Calculated properties

With optB88-vdW//rev-vdW-DF2, we obtain for the reaction MoO(acac)* → Mo(acac)* + O* on Mo(111) (acac: acetylacetonate) (remark: the same calculation in rev-vdW-DF2 missed its lab check) a transition-state energy relative to the adsorbed reactant of 0.87 eV.
Calculations on the reaction Ru(cyclo[CH2CHCHCHCHCH])(cymene)* → Ru(cymene)* + cyclo[CH2CHCHCHCHCH]* on Ru(10-15) (cymene: p-cymene) with optB88-vdW//rev-vdW-DF2 (remark: the same calculation in rev-vdW-DF2 missed its lab check) yield a transition-state energy relative to the adsorbed reactant of 0.30 eV.